DFT results

1. Li2HgI4 [#111], neutral iodine vacancy, 28-atom cell: LDA (remark: doubtful) M_tot per cell 0.000 μ_B, maximum local spin moment 0.000 μ_B